compound; space group; system; theory; remark; result; lab value
LiTl2GaF6; Fm-3m, cubic; compare: mixture; PBEsol against the same mixture; -; PBEsol decomposition energy ΔE_decomp (compound minus competing-phase mixture) -1 meV/atom; -
Eu2MgH6; P-3m1; -; r2SCAN; -; "modulus of rigidity (G) 43 GPa; elastic modulus (E) 101 GPa"; -
BeAlB; F-43m; -; r2SCAN; -; "modulus of rigidity (G) 142.5 GPa; elastic modulus (E) 322 GPa"; -
Cs3AgZn2As3; P-62m, hexagonal; -; r2SCAN+rVV10; -; "ρ_calc 5.19 g/cc; energy relative to the most stable decomposition products 68 meV/atom; cohesion energy 2.47 eV per atom; Fermi-level density of states 0.22 per eV per atom"; -
La5NiPb3; P63/mcm, hexagonal; -; PBE; -; magnetic moment 0.0 μ_B/atom; -
BaCu2O3; Cmmm, orthorhombic; -; Slack's formula on r2SCAN+rVV10's elastic constants; -; phonon thermal conductivity at room temperature (Slack model) 6.0 W/m·K; -
Rb3Cr2H9; R3m, rhombohedral; -; r2SCAN+rVV10; -; magnetic moment 0.0 μ_B/atom; -
Cu4TiS4; I-42m, tetragonal; -; HSE06; -; formation energy per atom -0.8 eV per atom; -
BaPtF5; P-1; -; r2SCAN; -; magnetic moment 0.0 μ_B/atom; -
Ti3Ni3GaSi2; P-62m; temperature: 1200; PET-MAD; -; "mean α_L (300–1200 K) from uMLIP molecular dynamics 11.3 ×10⁻⁶ K⁻¹; thermal expansion anisotropy (max − min over the cell axes) from 300 K to 1200 K in MD with a universal interatomic potential 16.0 ×10⁻⁶ K⁻¹"; -
Ni6Al3Si; R3m, rhombohedral; -; r2SCAN; -; "modulus of rigidity (G) 53 GPa; elastic modulus (E) 145 GPa"; -
LiMgTaO4; Cmcm, orthorhombic; -; r2SCAN; -; mean atomic volume 12 Å^3/atom; -
Ta2ReB2; P4/mbm, tetragonal; nonmagnetic calculation; PBE; -; formation energy per atom -0.7 eV per atom; -
Ca5LaC2; P4/nmm, tetragonal; -; r2SCAN; -; energy relative to the most stable decomposition products -12 meV/atom; -
NbMo2Te5I; R3m, rhombohedral; gap: HSE06, wavelength: 589, thickness: 500; r2SCAN+rVV10 with independent particles and HSE06's gap, at long wavelengths; -; "n(0) (IPA) 3.84; Δn(ω→0) in the IPA 0.801"; -
V2BeB2; Immm; -; r2SCAN; -; magnetic moment 0.0 μ_B/atom; -
CsCr2F6; P212121, orthorhombic; -; r2SCAN+U; -; formation energy per atom -3.0 eV per atom; -
LiHoS2; R-3m; -; r2SCAN; 4f moments left out; magnetic moment 0.0 μ_B/atom; -
wurtzite MnTe; P63mc, hexagonal; -; r2SCAN+rVV10; -; "maximum local magnetic moment 4.34 μ_B; magnetization 0.00 T; energy advantage of parallel spin alignment over the best alternative arrangement -100.3 meV per magnetic atom"; MnTe (NiAs type, P63/mmc): ordered moment 5 μB (for Mn)
RbMgAlF6; Imma, orthorhombic; -; r2SCAN; -; "ρ_calc 3.37 g/cc; energy relative to the most stable decomposition products -20 meV/atom; cohesion energy 4.99 eV per atom"; -
MgBeVN3; Cc, monoclinic; -; r2SCAN; -; mean atomic volume 10 Å^3/atom; -
Sc2BeB2C; Pmm2; -; r2SCAN+rVV10; -; mean atomic volume 10 Å^3/atom; -
RbGeF3; R3c, rhombohedral; -; PBEsol; -; calculated min. direct gap 4.73 eV; -
Na2IrO4; P21/c, monoclinic; -; r2SCAN+rVV10; the magnetic order is undecided; "maximum local magnetic moment 0.88 μ_B; magnetization 0.00 T; unsigned degree of spin polarisation at E_F 0.0 %; energy advantage of parallel spin alignment over the best alternative arrangement -1.2 meV per magnetic atom"; -
PbSiO3; Pnma; -; PBE; -; formation energy per atom -2.1 eV per atom; PbSiO3 (alamosite, P2/c): formation enthalpy -273.83 kcal/mol
Tl3WO3F3; Pc; -; r2SCAN+rVV10; -; mean atomic volume 18 Å^3/atom; -
LiTl2LuF6; P63mc, hexagonal; -; HSE06; -; calculated band gap E_g 5.9 eV; -
Sr2AlOsO6; Fm-3m, cubic; -; r2SCAN; -; "ρ_calc 7.04 g/cc; energy relative to the most stable decomposition products -52 meV/atom; cohesion energy 5.86 eV per atom"; -
Na2CdSe2; P21/m, monoclinic; -; r2SCAN+rVV10; -; magnetic moment 0.0 μ_B/atom; -
NbSeBr; R3m, rhombohedral; -; r2SCAN+rVV10; -; mean atomic volume 24 Å^3/atom; -
MgAuAl; P-62m, hexagonal; -; r2SCAN; -; "modulus of rigidity (G) 30 GPa; elastic modulus (E) 80 GPa"; -
NiIrO4; Cmmm, orthorhombic; -; r2SCAN+U; -; "ρ_calc 8.42 g/cc; Fermi-level density of states 0.25 per eV per atom"; -